First-principles data

| compound | symmetry | theory | Voigt–Reuss–Hill shear modulus [GPa] | aggregate Young's modulus Y (VRH) [GPa] | c11 [GPa] | c12 [GPa] | c13 [GPa] | c33 [GPa] |
|---|---|---|---|---|---|---|---|---|
| Mg2PdH4 | I4/mmm | PET-MAD-S 1.6 (machine-learned potential) | 47.18 | 116.1 | 131.6 | 62.67 | 17.92 | 184.6 |